With r²SCAN, we obtain for CoPd2Te2 (space group Ibam) a shear modulus of 40.4 GPa, an elastic modulus (E) of 107 GPa, a Poisson ratio of 0.32, a ρ_calc of 9.54 g cm⁻³, a hydrostatic bulk modulus of 97.0 GPa and a universal elastic anisotropy (AU) of 0.50. Calculations on Y2IrSi (space group Amm2) with r²SCAN yield a shear modulus of 31.8 GPa, an elastic modulus (E) of 86.2 GPa, a Poisson ratio of 0.35, a ρ_calc of 7.52 g cm⁻³, a hydrostatic bulk modulus of 97.4 GPa and a universal elastic anisotropy (AU) of 1.0.